Task: estimate the DFT (LDA) result for As3 B2 In2 P1 [R3m, no. 160].
Answer: V/N 19.2 Å3/atom

Q: What does MACE-MPA-0+D3(BJ) (machine-learned potential) give for Cd2 Ge1 O6 Sn1 [R3, no. 146]?
A: The min. optical phonon freq. at Γ (imag. as negative) is 66.77 cm^-1.

Task: estimate the DFT (LDA) result for Bi2 Ca1 Mg2 [P-3m1, no. 164] (+3% strain along [0001], no Poisson relaxation).
Answer: electron band mass 0.04 m0

Q: What does DFT-PBEsol give for Cl1 O8 Pb2 Se2 V1 [P2₁, no. 4]?
A: The electron band mass is 2.07 m0.